## HfZr8 (P6/mmm)
r2SCAN results
shear modulus: 53.9 GPa
Young's modulus: 137 GPa
Poisson ratio: 0.27
density: 7.29 g/cm³
hydrostatic bulk modulus: 99.4 GPa
universal anisotropy index: 0.29

## tetragonal Y3ScRu4 (#123)
r2SCAN results
shear modulus: 50.3 GPa
Young's modulus: 133 GPa
Poisson ratio: 0.32
density: 7.95 g/cm³
hydrostatic bulk modulus: 125 GPa
universal anisotropy index: 0.62